First-principles data

[DFT (r2SCAN)] HfCuSn (space group F-43m, No. 216), on the lattice of HfIrSn: density of states within about 0.2 eV of the Fermi level = 0.510 states/eV per atom, mean Fermi velocity = 5.659 10⁵ m/s, Drude plasma energy (mean over directions) = 4.542 eV, resistivity times mean free path, ρλ (mean over directions) = 13.69 10⁻¹⁶ Ω m²
[r2SCAN+rVV10] Ca2Rh3Ni (space group R-3m, No. 166): density of states within about 0.2 eV of the Fermi level = 0.809 states/eV per atom
[hybrid DFT (HSE06)] infinite-layer CaCuO2, +3% biaxial strain in the (100) plane, other dimensions held: density of states within about 0.2 eV of the Fermi level = 0.144 states/eV per atom, energy relative to the unstrained cell = 16.42 meV/atom, mean in-plane stress, positive in tension = 6.917 GPa
[DFT (r2SCAN)] ordered ZrS0.5Se0.5Te (space group P3m1, No. 156), at 1.5 GPa: density of states within about 0.2 eV of the Fermi level = 0.149 states/eV per atom
[hybrid DFT (HSE06)] SrAgGaGe2 (space group I-4m2, No. 119): density of states within about 0.2 eV of the Fermi level = 0.220 states/eV per atom
[HSE03] HfTiAg (space group P4/nmm, No. 129): density of states within about 0.2 eV of the Fermi level = 0.520 states/eV per atom
[hybrid DFT (HSE06)] cerium dicarbide (space group I4/mmm, No. 139): density of states within about 0.2 eV of the Fermi level = 0.529 states/eV per atom, mean Fermi velocity = 4.341 10⁵ m/s
[hybrid DFT (HSE06)] SrNiGe3 (space group I4mm, No. 107): density of states within about 0.2 eV of the Fermi level = 0.267 states/eV per atom
[N12] face-centered cubic gold, -1.5% biaxial strain in the (111) plane: density of states within about 0.2 eV of the Fermi level = 0.276 states/eV per atom, mean Fermi velocity = 13.79 10⁵ m/s, Drude plasma energy (mean over directions) = 9.033 eV, Drude plasma energy (in the basal plane) = 9.078 eV, Drude plasma energy (along c) = 8.943 eV, resistivity times mean free path, ρλ (mean over directions) = 8.426 10⁻¹⁶ Ω m²; vs experiment: unstrained Au (Fm-3m): plasma energy = 9 eV (Drude, interband term separate), plasma energy = 9.1 eV (Drude model parameter), plasma energy = 9.06 eV (Drude fit to measured dielectric function)
[MS-PBEl] TiSe (space group P-6m2), on the lattice of TiS: density of states within about 0.2 eV of the Fermi level = 0.161 states/eV per atom, mean Fermi velocity = 2.545 10⁵ m/s
[DFT (PBEsol)] FePt2 (space group Immm, No. 71): density of states within about 0.2 eV of the Fermi level = 0.871 states/eV per atom, mean Fermi velocity = 3.953 10⁵ m/s, spin polarisation near the Fermi level = -1.59 %, largest spin moment on one atom = 3.006 μB
[hybrid DFT (HSE06)] cubic Laves phase MgZn2: density of states within about 0.2 eV of the Fermi level = 0.204 states/eV per atom
[DFT (r2SCAN)] W2Nb (space group Cmcm, No. 63), -1.2% biaxial strain in the (100) plane: density of states within about 0.2 eV of the Fermi level = 0.391 states/eV per atom, energy relative to the unstrained cell = 7.711 meV/atom, mean in-plane stress, positive in tension = -6.307 GPa
[DFT (PBEsol)] Pt5Au (space group P4/mmm, No. 123), +2.4% biaxial strain in the (001) plane, other dimensions held: density of states within about 0.2 eV of the Fermi level = 1.554 states/eV per atom, energy relative to the unstrained cell = 28.33 meV/atom, mean in-plane stress, positive in tension = 11.43 GPa
[WC] Hf3ZrN4 (space group Pmm2): density of states within about 0.2 eV of the Fermi level = 0.269 states/eV per atom
[rMS-RPBEl] Sr2Ir3Ge (space group R-3m, No. 166): density of states within about 0.2 eV of the Fermi level = 0.704 states/eV per atom
[AM05] LiO8 (space group C2), -1.6% biaxial strain in the (001) plane: density of states within about 0.2 eV of the Fermi level = 0.266 states/eV per atom
[LDA (VWN)] HfSeH2 (space group Pmn21, No. 31): density of states within about 0.2 eV of the Fermi level = 0.008 states/eV per atom
[PBEsol+SOC] RuNiCu (space group P4mm, No. 99): density of states within about 0.2 eV of the Fermi level = 1.236 states/eV per atom, largest spin moment on one atom = 0.305 μB, largest orbital moment on one atom, in size = 0.028 μB
[hybrid DFT (HSE06)] MoAu2 (space group Fd-3m, No. 227): density of states within about 0.2 eV of the Fermi level = 0.930 states/eV per atom
[optB88-vdW] La2Fe2Al2C (space group C2/m, No. 12), +1.6% biaxial strain in the (001) plane, other dimensions held: density of states within about 0.2 eV of the Fermi level = 0.697 states/eV per atom
[hybrid DFT (HSE06)] ScPtF6 (space group P-1, No. 2): density of states within about 0.2 eV of the Fermi level = 0.453 states/eV per atom
[DFT (LDA)] SrAu3 (space group R-3m, No. 166), on the lattice of SrZn3: density of states within about 0.2 eV of the Fermi level = 0.252 states/eV per atom, mean Fermi velocity = 7.669 10⁵ m/s
[HSE12] cubic Laves phase TiCr2, +1.12% shear strain between [001] and [110]: density of states within about 0.2 eV of the Fermi level = 0.286 states/eV per atom, energy relative to the unstrained cell = 0.504 meV/atom, shear stress = 1.143 GPa